Formula	System	Theory	Remark	Stable charge with the Fermi level at the VBM of amorphous InGaZnO4 [e]	Stable charge with the Fermi level at the CBM of amorphous InGaZnO4 [e]
Ga_Si defect near the interface between amorphous SiO2 and the amorphous InGaZnO4 beneath it	5.7 Å deep in the a-SiO2 layer measured from interface 1, bonded to 4 O	HISS	one site in one model; shallow levels aren't counted	1	-1